With scalar-relativistic r²SCAN, we obtain for an isolated pair of neutral Ti and Sn atoms (lowest electronic state found, the interaction energy over the bare nuclei's repulsion) (remark: not checked against measurements) a screening function φ(0.6 Å) of 0.0393, a screening function φ(0.7 Å) of 0.0264, a screening function φ(0.8 Å) of 0.0186 and a screening function φ(0.9 Å) of 0.0135.
With scalar-relativistic r²SCAN, we obtain for a single gas-phase pair of neutral Be and Hg atoms (lowest-energy electronic solution found, interaction potential in units of the bare nucleus–nucleus Coulomb energy) (remark: not checked against measurements) a screening function φ(0.15 Å) of 0.301, a screening function φ(0.2 Å) of 0.222, a screening function φ(0.25 Å) of 0.172, a screening function φ(0.3 Å) of 0.136, a screening function φ(0.35 Å) of 0.108 and a screening function φ(0.4 Å) of 0.0870.
Calculations on a single gas-phase pair of neutral Sc and In atoms (lowest-energy electronic solution found, interaction potential in units of the bare nucleus–nucleus Coulomb energy) with scalar-relativistic r²SCAN (remark: not checked against measurements) yield a screening function φ(0.7 Å) of 0.0276, a screening function φ(0.8 Å) of 0.0191, a screening function φ(0.9 Å) of 0.0137, a screening function φ(1 Å) of 0.0101, a screening function φ(1.1 Å) of 0.00747 and a screening function φ(1.2 Å) of 0.00555.
With scalar-relativistic r²SCAN, we obtain for a single gas-phase pair of neutral F and La atoms (lowest-energy electronic solution found, interaction potential in units of the bare nucleus–nucleus Coulomb energy) (remark: not checked against measurements) a screening function φ(0.2 Å) of 0.244, a screening function φ(0.25 Å) of 0.187, a screening function φ(0.3 Å) of 0.149, a screening function φ(0.4 Å) of 0.0974, a screening function φ(0.45 Å) of 0.0787 and a screening function φ(0.5 Å) of 0.0642.
With scalar-relativistic r²SCAN, we obtain for a single gas-phase pair of neutral B and Ti atoms (lowest-energy electronic solution found, interaction potential in units of the bare nucleus–nucleus Coulomb energy) (remark: not checked against measurements) a screening function φ(0.1 Å) of 0.515, a screening function φ(0.125 Å) of 0.453, a screening function φ(0.15 Å) of 0.402, a screening function φ(0.2 Å) of 0.319, a screening function φ(0.25 Å) of 0.251 and a screening function φ(0.3 Å) of 0.199.
Calculations on a single gas-phase pair of neutral Rb and W atoms (lowest-energy electronic solution found, interaction potential in units of the bare nucleus–nucleus Coulomb energy) with scalar-relativistic r²SCAN (remark: not checked against measurements; lacks spin-orbit coupling, which matters here) yield a screening function φ(1.8 Å) of 0.000408, a screening function φ(2 Å) of 0.000204, a screening function φ(2.2 Å) of 9.59e-05, a screening function φ(2.4 Å) of 3.18e-05, a screening function φ(2.6 Å) of -1.09e-05 and a screening function φ(2.8 Å) of -4e-05.
Calculations on a single gas-phase pair of neutral N and Tc atoms (lowest-energy electronic solution found, interaction potential in units of the bare nucleus–nucleus Coulomb energy) with scalar-relativistic r²SCAN (remark: not checked against measurements; r2SCAN's free Tc atom has a configuration that isn't the lowest in CCSD(T)) yield a screening function φ(0.7 Å) of 0.0315, a screening function φ(0.8 Å) of 0.0196, a screening function φ(0.9 Å) of 0.0118, a screening function φ(1 Å) of 0.00672, a screening function φ(1.1 Å) of 0.00338 and a screening function φ(1.2 Å) of 0.00117.
With scalar-relativistic r²SCAN, we obtain for a single gas-phase pair of neutral He and B atoms (lowest-energy electronic solution found, interaction potential in units of the bare nucleus–nucleus Coulomb energy) (remark: not checked against measurements) a screening function φ(0.05 Å) of 0.772, a screening function φ(0.07 Å) of 0.703, a screening function φ(0.1 Å) of 0.619, a screening function φ(0.125 Å) of 0.564, a screening function φ(0.15 Å) of 0.518 and a screening function φ(0.2 Å) of 0.441.